First-principles data

Task: estimate the ωB97X-D3(BJ) result for the gas-phase oxidative addition Rh(hfac)(CO) + CH3CH2I → Rh(C2H5)(hfac)I(CO) (hfac: hexafluoroacetylacetonate).
Answer: Hirshfeld charge on the Rh in the first reactant 0.31 e, C-I distance (reacting bond in the second reactant) 2.13 Å, C-I Mayer bond order (reacting bond in the second reactant) 1.03 and Hirshfeld charge on the C at the reaction site in the second reactant -0.08 e

Task: estimate the ωB97X-D3(BJ) result for the oxidative addition reaction Rh(Me-amd)(CO)(g) + HBr(g) → RhH(Me-amd)Br(CO)(g) (Me-amd: N,N'-dimethylacetamidinate).
Answer: Hirshfeld charge on the Rh in the first reactant 0.21 e, Br-H distance (reacting bond in the second reactant) 1.42 Å, Br-H Mayer bond order (reacting bond in the second reactant) 0.99 and Hirshfeld charge on the Br in the second reactant -0.10 e

Task: estimate the ωB97X-D3(BJ) result for the gas-phase oxidative addition Rh(C2H4)Cp + PH3 → RhH(C2H4)(PH2)Cp.
Answer: Hirshfeld charge on the Rh in the first reactant 0.31 e, P-H distance (reacting bond in the second reactant) 1.42 Å, P-H Mayer bond order (reacting bond in the second reactant) 0.98 and Hirshfeld charge on the P in the second reactant 0.02 e

Q: What does ωB97X-D3(BJ) give for the oxidative addition reaction Rh(Me-amd)(CO)(g) + PH₃(g) → RhH(Me-amd)(PH₂)(CO)(g) (Me-amd: N,N'-dimethylacetamidinate)?
A: The Hirshfeld charge on the Rh in the first reactant is 0.21 e, the P-H distance (reacting bond in the second reactant) is 1.42 Å, the P-H Mayer bond order (reacting bond in the second reactant) is 0.98 and the Hirshfeld charge on the P in the second reactant is 0.02 e.